When FeRhNi4 [Amm2, orthorhombic] (+1% biaxial strain parallel to (001)) is calculated with PBEsol+DMFT, the largest long-lived d-shell local moment in the paramagnetic state is 2.595 μ_B and the instantaneous d-shell moment (maximum over sites) is 2.813 μ_B.